{"formula": "free-standing ZrO₂ slab (parent phase: polar orthorhombic Pca21, orientation: (100), cation layers: 6)", "case": "polar axis c, 1×2 cell, bare, doped with 1 Ge for Zr per 51 Å² cell, dopants in the outermost cation layer", "xc": "r²SCAN+rVV10", "remark": "not checked against measurements", "solution energy (taking up rutile GeO2 and giving off monoclinic ZrO2) [eV per Ge]": -0.402, "change on doping in the vacuum-level step (face near the dopants minus far face) [eV]": -0.03}